DFT results

Formula & Space group & Functional & Net moment [μB/atom] \\
\hline
Ta2BSe2 & P63/mmc & r2SCAN+D4 & 0.00 \\
tetragonal rubidium gallium selenide RbGaSe2 & I4/mcm & DFT (r2SCAN) & 0.00 \\
triclinic K4SnO4 (potassium orthostannate) & P-1 & r2SCAN+rVV10 & 0.00 \\
tetragonal ZnF2 (zinc(II) fluoride) & I41/amd & DFT (r2SCAN) & 0.00 \\
orthorhombic calcium copper oxide CaCuO2 & Amm2 & rev-vdW-DF2 & 0.00 \\
ZrTaB2 & Amm2 & DFT (r2SCAN) & 0.00 \\
hexagonal InGe2Cl6F & P-6m2 & rev-vdW-DF2 & 0.00 \\
anti-CdCl2-type yttrium hypocarbide & - & r2SCAN+rVV10 & 0.10 \\
trigonal ThZr(CN2)N2 & P3m1 & DFT (r2SCAN) & 0.00 \\
ZrCo3B2 & P6/mmm & DFT (r2SCAN) & 0.03 \\
rhombohedral RbTeO3 & R3m & DFT (r2SCAN) & 0.00 \\
tetragonal Cs2H(SH) & I4/m & r2SCAN+rVV10 & 0.00 \\
triclinic Na3(NH2)2Br & P-1 & HSE06+D3 & 0.00 \\
tetragonal As2O3Te2Cl8 & I-4 & r2SCAN+D4 & 0.00 \\
NaAgIn4Pb & P4/mmm & r2SCAN+rVV10 & 0.00 \\
tetragonal RbBr2F & P4/mmm & DFT (r2SCAN) & 0.00 \\
RuCu2Be3 & P4/mmm & DFT (r2SCAN) & 0.00 \\
Zr3Os & Fm-3m & DFT (PBE) & 0.00 \\
rhombohedral LiLaPo2 & R-3m & r2SCAN+rVV10 & 0.00 \\
cubic Pa-In compound PaIn3 & Pm-3m & DFT (r2SCAN) & 0.00 \\
RbPdTlAs2 & Cmcm & r2SCAN+rVV10 & 0.00 \\
cubic Mg6SbAsN2 & Fm-3m & DFT (r2SCAN) & 0.00 \\
tetragonal thallium zinc sulfide Tl2ZnS4 & I-4 & r2SCAN+rVV10 & 0.00 \\
cubic Ta-Re-Os compound Ta2ReOs & Fm-3m & DFT (PBEsol) & 0.00 \\
rhombohedral sodium bismuth telluride NaBiTe2 & R-3m & r2SCAN+rVV10 & 0.00 \\
cubic barium dichloride & Fm-3m & DFT (PBEsol) & 0.00 \\
tetragonal CsBO(OH)2 & P4bm & DFT (r2SCAN) & 0.00 \\
tetragonal platinum thallium phosphide Pt3TlP & P4mm & DFT (PBEsol) & 0.00 \\
BaCu2Sb2 & I4/mmm & r2SCAN+rVV10 & 0.00 \\
orthorhombic MgZnNBr & Cmcm & DFT (r2SCAN) & 0.00 \\
tetragonal Sc-Ru-Ag compound Sc2RuAg2 & I4/mmm & DFT (PBEsol) & 0.00 \\
HgGe3Te4 & Pm-3m & r2SCAN+rVV10 & 0.00 \\